First-principles data

Mo3O8 in Cmmm was studied in r²SCAN+U, harmonic, where its lowest vibrational frequency among modes that double the unit cell (r2SCAN with Hubbard U, negative for an unstable mode) equals -1024 cm⁻¹ and its frequency of the most unstable phonon mode from r²SCAN+U (negative, or 0 if all modes are stable) equals -1024 cm⁻¹.